r²SCAN gives LaPt₂Sb₂ in No. 11 an elastic constant (C46) of -5.8 GPa.
r²SCAN predicts that Y₂Ag in No. 63 has an elastic constant (C11) of 91.6 GPa, an elastic constant (C12) of 42.6 GPa, an elastic constant (C13) of 36.3 GPa, an elastic constant (C22) of 110 GPa, an elastic constant (C23) of 26.9 GPa and an elastic constant (C33) of 95.5 GPa.
r²SCAN predicts that RhSnF6 in P-1 has an elastic constant (C11) of 58.6 GPa, an elastic constant (C12) of 4.0 GPa, an elastic constant (C13) of 28.9 GPa, an elastic constant (C22) of 44.0 GPa, an elastic constant (C23) of 25.7 GPa and an elastic constant (C33) of 68.6 GPa.
r2SCAN+rVV10 predicts that CBrF3 in P21/c has an elastic constant (C11) of 17.7 GPa, an elastic constant (C12) of 6.7 GPa, an elastic constant (C13) of 2.9 GPa, an elastic constant (C22) of 16.0 GPa, an elastic constant (C23) of 5.1 GPa and an elastic constant (C33) of 16.0 GPa.
r²SCAN predicts that ZrAl₈C₇ in No. 166 has an elastic constant (C11) of 368 GPa, an elastic constant (C12) of 115 GPa, an elastic constant (C13) of 62.7 GPa, an elastic constant (C33) of 393 GPa, an elastic constant (C44) of 122 GPa and an elastic constant (C14) of -13.4 GPa.
r²SCAN predicts that Hf₄VZn₃ in No. 123 has an elastic constant (C11) of 165 GPa, an elastic constant (C12) of 109 GPa, an elastic constant (C13) of 102 GPa, an elastic constant (C33) of 168 GPa, an elastic constant (C44) of 90.7 GPa and an elastic constant (C66) of 82.2 GPa.
r2SCAN+rVV10 gives ZnInGeAs3 in Cm an elastic constant (C46) of -9.2 GPa.
r²SCAN predicts that Ca₄Pt₃Au in No. 123 has an elastic constant (C11) of 117 GPa, an elastic constant (C12) of 46.9 GPa, an elastic constant (C13) of 53.9 GPa, an elastic constant (C33) of 107 GPa, an elastic constant (C44) of 34.5 GPa and an elastic constant (C66) of 28.0 GPa.
r²SCAN gives Ta₃W₂Mo in No. 65 an elastic constant (C11) of 347 GPa, an elastic constant (C12) of 215 GPa, an elastic constant (C13) of 187 GPa, an elastic constant (C22) of 345 GPa, an elastic constant (C23) of 188 GPa and an elastic constant (C33) of 387 GPa.
r²SCAN gives CaAg in No. 62 an elastic constant (C11) of 48.7 GPa, an elastic constant (C12) of 33.2 GPa, an elastic constant (C13) of 25.9 GPa, an elastic constant (C22) of 61.5 GPa, an elastic constant (C23) of 33.9 GPa and an elastic constant (C33) of 58.5 GPa.
r²SCAN predicts that Sc₂Zn₅Al in No. 38 has an elastic constant (C11) of 171 GPa, an elastic constant (C12) of 71.5 GPa, an elastic constant (C13) of 46.9 GPa, an elastic constant (C22) of 86.2 GPa, an elastic constant (C23) of 88.4 GPa and an elastic constant (C33) of 128 GPa.
r²SCAN predicts that CuSnVS₄ in No. 74 has an elastic constant (C44) of 53.0 GPa, an elastic constant (C55) of 49.4 GPa and an elastic constant (C66) of 30.8 GPa.
r²SCAN gives ErCo2Si2 in I4/mmm an elastic constant (C11) of 292 GPa, an elastic constant (C12) of 108 GPa, an elastic constant (C13) of 102 GPa, an elastic constant (C33) of 269 GPa, an elastic constant (C44) of 123 GPa and an elastic constant (C66) of 135 GPa.
r²SCAN predicts that La₃Cu₄Al₂ in No. 12 has an elastic constant (C46) of 3.7 GPa.
r2SCAN+rVV10 gives C₁₂H₈FeN₂ in No. 11 an elastic constant (C46) of 4.4 GPa.
r²SCAN gives HfZrNi₂Cu₂In₂ in No. 115 an elastic constant (C11) of 240 GPa, an elastic constant (C12) of 74.0 GPa, an elastic constant (C13) of 122 GPa, an elastic constant (C33) of 192 GPa, an elastic constant (C44) of 82.7 GPa and an elastic constant (C66) of 35.9 GPa.
r2SCAN+U predicts that vanadium sesquioxide in No. 1 has an elastic constant (C45) of -8.4 GPa, an elastic constant (C46) of -3.5 GPa and an elastic constant (C56) of -2.8 GPa.
r²SCAN predicts that Sr₄Sn₄O₁₁ in No. 6 has an elastic constant (C46) of 1.8 GPa.
r²SCAN gives Sr₃Mn₂N₄ in No. 52 an elastic constant (C11) of 173 GPa, an elastic constant (C12) of 50.7 GPa, an elastic constant (C13) of 64.8 GPa, an elastic constant (C22) of 182 GPa, an elastic constant (C23) of 28.3 GPa and an elastic constant (C33) of 157 GPa.
r2SCAN+rVV10 gives C₈H₈Cl₂N₄ in No. 2 an elastic constant (C44) of 7.5 GPa, an elastic constant (C55) of 6.1 GPa, an elastic constant (C66) of 5.8 GPa, an elastic constant (C14) of 1.0 GPa, an elastic constant (C15) of -1.6 GPa and an elastic constant (C16) of -1.1 GPa.
r2SCAN+rVV10 predicts that MgCdSe2 in Cm has an elastic constant (C46) of -0.4 GPa.
r²SCAN predicts that LaYGa₄ in No. 191 has an elastic constant (C11) of 180 GPa, an elastic constant (C12) of 47.9 GPa, an elastic constant (C13) of 33.4 GPa, an elastic constant (C33) of 123 GPa and an elastic constant (C44) of 57.8 GPa.
r2SCAN+rVV10 gives C₂H₆K₃O₈P in No. 2 an elastic constant (C24) of 2.5 GPa, an elastic constant (C25) of 0.2 GPa, an elastic constant (C26) of -1.7 GPa, an elastic constant (C34) of 6.1 GPa, an elastic constant (C35) of 5.9 GPa and an elastic constant (C36) of 0.4 GPa.
r²SCAN gives Ba₂Zn₆Ge₃ in No. 189 an elastic constant (C11) of 90.2 GPa, an elastic constant (C12) of 38.6 GPa, an elastic constant (C13) of 29.4 GPa, an elastic constant (C33) of 113 GPa and an elastic constant (C44) of 39.2 GPa.
r²SCAN predicts that La₂PtAl₃ in No. 194 has an elastic constant (C11) of 124 GPa, an elastic constant (C12) of 48.5 GPa, an elastic constant (C13) of 67.1 GPa, an elastic constant (C33) of 155 GPa and an elastic constant (C44) of 55.3 GPa.
r²SCAN gives Zr₆RhAl₂ in No. 189 an elastic constant (C11) of 191 GPa, an elastic constant (C12) of 80.9 GPa, an elastic constant (C13) of 71.0 GPa, an elastic constant (C33) of 176 GPa and an elastic constant (C44) of 58.0 GPa.
r²SCAN predicts that Y₂Ni₂SiC in No. 71 has an elastic constant (C11) of 246 GPa, an elastic constant (C12) of 103 GPa, an elastic constant (C13) of 73.1 GPa, an elastic constant (C22) of 287 GPa, an elastic constant (C23) of 45.0 GPa and an elastic constant (C33) of 199 GPa.
r²SCAN gives ordered Hf₀.₃₇₅Zr₀.₆₂₅N in No. 166 an elastic constant (C11) of 473 GPa, an elastic constant (C12) of 150 GPa, an elastic constant (C13) of 184 GPa, an elastic constant (C33) of 431 GPa, an elastic constant (C44) of 195 GPa and an elastic constant (C14) of -47.0 GPa.
r²SCAN gives KEuW2O8 in C2/c an elastic constant (C46) of -14.6 GPa.
r²SCAN predicts that Nb₇Au in No. 123 has an elastic constant (C11) of 249 GPa, an elastic constant (C12) of 147 GPa, an elastic constant (C13) of 142 GPa, an elastic constant (C33) of 277 GPa, an elastic constant (C44) of 48.0 GPa and an elastic constant (C66) of 32.8 GPa.
r2SCAN+rVV10 gives La₄SnTeSe₂ in No. 74 an elastic constant (C44) of 21.1 GPa, an elastic constant (C55) of 19.9 GPa and an elastic constant (C66) of 69.8 GPa.
r²SCAN gives ScWN₃ in No. 161 (remark: elastically unstable) an elastic constant (C11) of 394 GPa, an elastic constant (C12) of 186 GPa, an elastic constant (C13) of 114 GPa, an elastic constant (C33) of 261 GPa, an elastic constant (C44) of 9.6 GPa and an elastic constant (C14) of 50.7 GPa.